Computed values

Formula, Space group, experiment, Functional, Remark, Energy of formation [eV/atom]
ordered In0.5Al0.5P0.5As0.5, #25, -, DFT-PBE, -, -0.38
Ni2Cu3Al3, #12, -, DFT (r2SCAN), -, -0.30
BiGaN2, #166, -, DFT-PBEsol, -, 0.41
InGa3Al2N6, #156, -, DFT (LDA), doubtful: it includes the strain energy of another functional's geometry, -0.90
MnI2, #123, MnI2 (P-3m1): formation enthalpy -59.3 kcal/mol (298 K), DFT (LDA), not the ground state; doubtful: it includes the strain energy of another functional's geometry, -0.02
SnHgSe2, #187, -, r2SCAN+rVV10, -, -0.11
GeScBiTe4, #66, -, DFT-PBEsol, -, -0.42
PdNi3, #65, -, LAK, doubtful: it includes the strain energy of another functional's geometry, 0.07
SnSSe, #74, -, DFT-PBE, -, -0.34
AgBiF4, Cmmm, -, DFT-PBEsol, -, -1.81
LiBaAs, #187, -, DFT-PBEsol, -, -0.94
WVP2I2, P-6m2, -, rev-vdW-DF2, -, 0.16
Na3Ag3P2, #47, -, DFT-PBEsol, -, 0.07
monoclinic HfO2, #14, "formation enthalpy -1144.7 kJ/mol, or -3.9547 eV/atom (monoclinic, 298 K)", DFT-PBEsol, doubtful: it includes the strain energy of another functional's geometry, -3.66
CoIrPAs, #25, -, MACE-MPA-0 (machine-learned potential), -, -0.24
Hg2Mn2N, Cmmm, -, DFT-PBE, -, 0.58
AsAlN2, #156, -, DFT (r2SCAN), -, -0.31
Zr2Ti3, R-3m, -, revPBE, doubtful: it includes the strain energy of another functional's geometry, 0.17
NaCdC12, #191, -, PET-OMAD-S (machine-learned potential), -, 0.02
ZrPtS2Se2, #12, -, optB88-vdW, doubtful: it includes the strain energy of another functional's geometry, -0.93
NbZrSiO6, #156, -, DFT-PBE, -, -2.40
InGaAlN3, #8, -, PET-OMat-S+D3(BJ) (machine-learned potential), -, -0.71
Hf2TiS6, #164, -, DFT (r2SCAN), doubtful: it includes the strain energy of another functional's geometry, -1.71
Al3PAs2, Cc, -, WC, -, -0.50
rock-salt ZrN, #225, formation enthalpy -365.3 kJ/mol (298.15 K), TPSS, -, -1.86
LiCuIn2Se4, I-4, -, MACE-MPA-0+D3(BJ) (machine-learned potential), -, -0.65
CuGaO2, P4mm, -, MACE-MPA-0 (machine-learned potential), doubtful: it includes the strain energy of another functional's geometry, -0.92
Ti2Re2Se7Te, Pm, -, PBE+D3(BJ), -, -0.56
ordered HgTe0.75S0.25, #65, -, WC, doubtful: it includes the strain energy of another functional's geometry, 0.14
Cr9GaGeSi, #25, -, DFT-PBE, -, -0.16
NaAgF2, #156, -, PET-MAD-S 1.6 (machine-learned potential), -, -2.06
ordered Hf0.5Ti0.5MoS4, #12, -, PET-MAD-S 1.6 (machine-learned potential), -, -1.13